First-principles data

optB86b-vdW gives Tl2SrO2 in R-3m a formation enthalpy of -1.61 eV atom⁻¹.
r2SCAN meta-GGA gives K2CoCuH6 in Fm-3m a formation enthalpy of -0.06 eV atom⁻¹.
r²SCAN+D4 gives Bi2S3 in R-3m a total magnetic moment per atom of 0.00 μB per atom.
GGA-PBEsol predicts that LiMoCrAl5 in P4/mmm has a D_calc of 4.29 g cm⁻³ and an electronic density of states at the Fermi level N(EF) of 0.18 per eV per atom.
optB86b-vdW gives PbBi2Te2Se2 in R-3m a formation enthalpy of -0.37 eV atom⁻¹.
r²SCANh gives RbAuO2 in Cmcm a computed bandgap of 2.92 eV.
HSE06 hybrid DFT gives Cs3TaSe4 in Pnma a computed direct gap Eg^dir of 3.31 eV.
r²SCAN+rVV10 predicts that AgScS2 in R3m has a formation enthalpy of -1.43 eV atom⁻¹.
r²SCAN+rVV10 predicts that Cd2PCl2 in P21/c has a computed bandgap of 1.87 eV.
r2SCAN meta-GGA gives OsRhAs2 in P21/m an Allen-Dynes logarithmic average frequency ωln calculated with the r2SCAN functional of 7.5 meV, a clean-limit London penetration depth (r2SCAN) of 78 nm, a clean-limit coherence length (r2SCAN) of 161 nm, a r2SCAN superconducting gap anisotropy on the Fermi surface of 107 % and a λep⟨(ħω)²⟩ with the r²SCAN functional of 102 meV².
r²SCAN, for the best-conducting or the mean polarisation gives InMo6S8 Chevrel phase (remark: above a zero of ε1 at 0.38 eV that is too damped to count) a lowest plasmon resonance energy (max-conductivity or avg. polarization) of 21.97 eV.
r2SCAN meta-GGA gives LuAc2GaO6 in Fm-3m a V/N of 13.7 Å3/atom.
DD-RSH-CAM with spin-orbit coupling predicts that Ag3TeSe3Cl in R3m has a computed DD-RSH-CAM Eg(min. direct) − Eg(fundamental) of 0.19 eV.
r2SCAN meta-GGA gives NaCdP in P63/mmc (remark: without LO-TO splitting) a maximum zone-center phonon frequency (no LO-TO splitting) of 284 cm^-1.
HSE06 hybrid DFT gives Tl4OF2 in C2/m a computed direct gap Eg^dir of 1.79 eV.
G₀W₀@r²SCAN (with r²SCAN's spin-orbit coupling added) gives HgAsO3 in P-31m a computed minimum direct band gap (G0W0+SOC) of 3.60 eV and a computed direct QP gap minus fundamental QP gap (G_0W_0, SOC included) of 0.24 eV.